First-principles data

1. a-SiO2 with a surface OH coverage of 4.1 per nm², MoO2Cl2 adsorbed on a full inhibitor layer of butylphosphonic acid (bound by BuPO3H2 + OH* → PC4H10O3* + H2O; 3.4 per nm²), supercell area of 1.45 nm²: optB88-vdW//r2SCAN+rVV10 (remark: not checked against measurements; includes a rearrangement of the surface; one patch of a glass that a learned potential made; the slab has a lower form) molecular adsorption energy (negative if bound) -0.88 eV
2. TiN(111):F (one F in each N site of the next layer to grow), aniline adsorbed, supercell area of 0.93 nm²: rev-vdW-DF2//r2SCAN+rVV10 (remark: not checked against measurements) molecular adsorption energy (negative if bound) -0.44 eV
3. bare W(110) slab, tetrakis(dimethylamido)hafnium adsorbed on a full inhibitor layer of 3-hexyne (bound by hexyne → C6H9* + ½ H2; 3.4 per nm²), supercell area of 1.48 nm²: optB88-vdW//r2SCAN+rVV10 (remark: not checked against measurements) molecular adsorption energy (negative if bound) -0.92 eV
4. (0001) face of beta-Si3N4 with a mixed termination of 6.0 Cl and 6.0 NH per square nanometre, butanethiol adsorbed, supercell area of 1.50 nm²: r2SCAN+rVV10 (remark: not checked against measurements) molecular adsorption energy (negative if bound) -0.37 eV
5. bare Ru(0001) slab, tricarbonyl(trimethylenemethane)ruthenium adsorbed on a full inhibitor layer of benzotriazole (bound by benzotriazole → C6H5N3*; 1.9 per nm²), less one molecule per cell,, supercell area of 1.57 nm²: r2SCAN+rVV10 (remark: not checked against measurements) molecular adsorption energy (negative if bound) -3.78 eV
6. a-HfO2 with a surface OH coverage of 6.7 per nm², tetrakis(ethylmethylamido)hafnium adsorbed on a full inhibitor layer of bis(dimethylamino)dimethylsilane (bound by SiMe2(NMe2)2 + H* → SiC4H12N* + C2H7N; 1.7 per nm²), supercell area of 1.19 nm²: HSE06-D3(BJ)//r2SCAN+rVV10 (remark: not checked against measurements; one patch of a glass that a learned potential made) molecular adsorption energy (negative if bound) -1.14 eV
7. bare Mo(110) slab, MoO2Br2 adsorbed, supercell area of 1.12 nm²: optB88-vdW//r2SCAN+rVV10 (remark: not checked against measurements; the adsorbed molecule has a nearly broken bond) molecular adsorption energy (negative if bound) -5.04 eV
8. bare amorphous Al2O3, HfCl4 adsorbed, 1.11 nm² cell: optB88-vdW//r2SCAN+rVV10 (remark: not checked against measurements; one patch of a glass that a learned potential made) molecular adsorption energy (negative if bound) -2.88 eV
9. bare Cu(111) slab, isopropoxodimethylaluminium adsorbed on a full inhibitor layer of acetic acid (bound by AcOH → C2H3O2* + ½ H2; 6.7 per nm²), less one molecule per cell,, supercell area of 1.48 nm²: rev-vdW-DF2//r2SCAN+rVV10 (remark: not checked against measurements) molecular adsorption energy (negative if bound) -0.97 eV